With r²SCAN molecular dynamics, we obtain for the recoil ejection of SiCl from the surface of rearranged form of amorphous Si3N4 with NH2 and NH, then modified (added HCl: 0.9 per nm²) (kick along the outward normal to the group SiCl as a whole, which has 3 Si-N bonds to the surface and whose Si lies 2.31 Å below the highest atom, 1.16 nm² cell at 0 K) (remark: not checked against measurements; a learned potential made the glass; it's so stretched that it may come apart) an estimated outward kinetic energy of the ejected SiCl after a recoil of 33.77 eV of 14.16 eV.
With r²SCAN molecular dynamics, we obtain for the recoil ejection of SiCl from the surface of p(2×2)-reconstructed Si(100) slab (initially adsorbate-free, tilted dimers) with HCl added at an areal density of 1.7 nm⁻² (entire SiCl fragment knocked perpendicularly away from the surface, initially held by 3 Si–Si bonds with its Si atom 1.94 Å lower than the highest atom, lateral cell area 1.18 nm², 0 K) (remark: not checked against measurements) an estimated outward kinetic energy of the ejected SiCl after a recoil of 9.443 eV of 0.04 eV, an estimated outward kinetic energy of the ejected SiCl after a recoil of 9.962 eV of 0.74 eV and an estimated outward kinetic energy of the ejected SiCl after a recoil of 11.14 eV of 3.22 eV.